Calculations on a C vacancy near the interface of SiO2 on 4H-SiC(11-20) (0.8 Å into the 4H-SiC from interface 2, at a site bonded to 1 O + 3 Si) with r2SCAN meta-GGA (remark: one site in one model; a metastable level in HSE06; a charge may be bound only by the small cell; an unsure charge correction; the same calculation in HSE06 missed its lab check) yield a transition level above valence band of 4H-SiC (-2/-3) of 0.24 eV.